MgGa6Al (space group P4/mmm), Sn_Ga defect (next to 8 Ga and 4 Mg), 4.17% Sn by PBEsol => density of states within about 0.4 eV of the Fermi level 0.373 states/eV per atom